Compound	Space group	System	Theory	Electronic DOS in a window of about ±0.4 eV centered on the Fermi energy [states/eV per atom]
AsPt₈Sc₂	#123	-	DFT-r2SCAN	0.400
Ge₄Ir	#152	substitutional tin impurity at the germanium site (Sn(Ge)) (site 2 of 3), 1 in 24	MS0	0.225
N₇PTi₅Zr₃	#21	middle pair	DFT-PBEsol	0.450
Ga₃La₄Sn	#25	substitutional germanium impurity at the gallium site (Ge(Ga)) (site 1 of 3), 1 in 12	DFT-HSE06	0.696